{"formula": "americium trichloride (AmCl₃)", "sg": "P6₃/m, #176", "xc": "PBEsol", "remark": "doubtful", "near-Fermi-level density of states (DOS, window half-width ≈ 0.4 eV) [states/eV per atom]": 1.626, "spin polarization near E_F [%]": 100}